First-principles data

compound  system  theory  remark  Cl-Zr distance in the product between the atoms that were meant to bond [Å]  new C–O bond length in the product [Å]
adsorbate-free m-ZrO2(-111)  ligand transfer O* + CCl4 → O-CCl3* + Cl*, which hands Cl to a top Zr atom (originally bonded to 6 O), 1.33 nm² surface cell  r2SCAN+rVV10  the ligand ends on another atom  3.21  1.27